| Crystal | System | Functional | Remark | Shortest adsorbate–surface O–Si distance [Å] | Largest O-H bond length change upon adsorption [Å] |
|---|---|---|---|---|---|
| OH adsorbed on α-cristobalite SiO₂(101) with 4.9 OCH₃ per nm² | associative (non-dissociative) adsorption at 0.61 nm⁻² | r2SCAN+rVV10 | at best metastable, as a reacted form is lower in r2SCAN+rVV10 | 1.82 | -0.007 |